First-principles data

Within SOGGA, tetragonal BaPd2Ag4 (I4/mmm) is found to have a bulk modulus B0 of 100 GPa.

rutile SnO2 (P4_2/mnm) (+1.2% [001] uniaxial strain) was studied in mBEEF, where its strain-induced change in total energy equals 1.566 meV per atom and its uniaxial stress (+ tensile, − compressive) equals 4.437 GPa.

Within DFT-HSE06, Zr2Zn (I4/mmm) is found to have a volume of 20.6 Å³ per atom.

Within AM05, tetragonal TaCr7 (I4/mmm) is found to have a heat of formation of 0.06 eV atom⁻¹.

Within DFT-PBEsol, cubic Ir6Al2B (Fm-3m) is found to have a volume of 13.4 Å³ per atom.

Within PET-MAD-S 1.6 (machine-learned potential), tetragonal BaLa2ZnSe5 (I4/mcm) is found to have a second-order elastic constant C44 of 25.10 GPa, a ν_VRH of 0.286, a longitudinal wave speed cL in a polycrystal of 3.784 km s⁻¹, a speed of sound (shear waves, polycrystal) of 2.070 km s⁻¹ and a Debye temperature from elastic constants of 227.8 K.

tetragonal CaCuO2 (P4/mmm) (biaxially strained by +3% in the (100) plane) was studied in DFT-r2SCAN, where its volume equals 12.1 Å³ per atom.

BaCaAu2Ag2 (P-3m1) (at 4 GPa) was studied in DFT-r2SCAN, where its cell length a equals 4.721 Å, its lattice constant c equals 7.456 Å, its density ρ equals 9.080 g/cc, its ⟨dNN⟩ equals 2.916 Å, its minimum distance from Ba to its nearest neighbors equals 3.475 Å and its d_max from Ba to its first coordination shell equals 3.728 Å.

Within DFT-r2SCAN, Sc3AlN4 (Pm-3m) (+3% biaxial strain in the (001) plane) is found to have a strain-induced change in total energy of 24.48 meV per atom and an average of the two in-plane principal stresses (tension taken as positive) of 11.51 GPa.

tetragonal Cu2HgSiSe4 (I-42m) was studied in DFT-r2SCAN, where its volume equals 22.5 Å³ per atom.

Within DFT (LDA), tetragonal Zn2SiO4 (I-42m) is found to have a mh* (harmonic average over directions) of 1.778 m0.

Within DFT-HSE06, SrVF6 (R-3m) (+1% biaxial strain in the (11-20) plane) is found to have a net magnetization of 0.12 μB/atom.

Within TASK, cubic RbKSe (F-43m) (remark: doubtful) is found to have a mh* (harmonic average over directions) of 3.746 m0.

AgZn2GaTe4 (I-42m) was studied in DFT-HSE06, where its calculated E_gap equals 1.62 eV.

scheelite-type CaMoO4 (I41/a) was studied in DFT-PBEsol, where its cell length a equals 5.210 Å, its lattice constant c equals 11.31 Å, its density ρ equals 4.329 g/cc and its ⟨dNN⟩ equals 1.887 Å. Experimentally, CaMoO4 (I41/a) has a = 5.23, c = 11.44 Å and a density of 4.23 g/cm³ (powellite, specific gravity of mineral).

rhombohedral Cd2Mn3SSe4 (R3m) (lattice parameters set to Cd2Zn3SSe4 values) was studied in DFT-PBEsol, where its D(E) averaged from about 0.2 eV below to about 0.2 eV above EF equals 0.260 states/eV per atom, its spin polarization near EF equals -55.51 % and its maximum site-projected spin moment equals 4.257 Bohr magnetons.